Calculated properties

beta-Mo2HfO8
functional: r²SCAN+rVV10, averaged at 300 K
average effective mass of holes: 3.49 m0

LaGeS3 (P21/c)
functional: r²SCAN+rVV10, without spin-orbit coupling, averaged at 300 K, over all directions
average effective mass of holes: 1.16 m0

Bi2MnSe4 (R-3m)
functional: r²SCAN+rVV10, without spin-orbit coupling, averaged at 300 K, over all directions
average effective mass of holes: 0.53 m0

Zn4Ta2O9 (P-3c1)
functional: a calculation of effective masses (r²SCAN on HSE06's structure, without spin-orbit coupling)
average effective mass of holes: 1.69 m0
lowest hole effective mass in any crystal direction: 1.55 m0
maximum eigenvalue of the hole effective-mass tensor: 2.07 m0
hole DOS mass: 2.76 m0
separation ΔE between the top valence band and the next lower band at the hole band edge: 0.32 eV
minimum splitting between the top two valence bands near the VBM: 0.00 eV

Zn4HgS5 (R3m)
functional: r²SCAN+rVV10, without spin-orbit coupling, averaged at 300 K, over all directions
average effective mass of holes: 1.31 m0

MgCd2ZnTe4 (I-4)
functional: a calculation of effective masses (r²SCAN on HSE06's structure, without spin-orbit coupling)
average effective mass of holes: 0.69 m0
lowest hole effective mass in any crystal direction: 0.68 m0
maximum eigenvalue of the hole effective-mass tensor: 0.69 m0
hole DOS mass: 1.91 m0
separation ΔE between the top valence band and the next lower band at the hole band edge: 0.00 eV
minimum splitting between the top two valence bands near the VBM: 0.00 eV

rhombohedral BaTiO3 (R3m)
functional: r²SCAN+rVV10, averaged at 300 K
average effective mass of holes: 2.02 m0

Ba2Bi2O5 (P21/c)
functional: r²SCAN, averaged at 300 K, over all directions
average effective mass of holes: 1.74 m0